{"compound": "alpha-silicon nitride", "space_group": "P31c", "system": "selenium-on-nitrogen substitution, Wyckoff position 6c, coordinated by 3 Si at an average distance of 1.73 Å", "method": "DFT-r2SCAN", "r_min(Se–Si), charge state q = +1 [Å]": 2.16, "off-centre displacement of the Se atom at charge +1 [Å]": 0.61, "r_min(Se–Si), charge state q = -1 [Å]": 2.18, "off-centre displacement of the Se atom at charge -1 [Å]": 0.49, "r_min(Se–Si), charge state q = -2 [Å]": 2.27, "off-centre displacement of the Se atom at charge -2 [Å]": 1.96}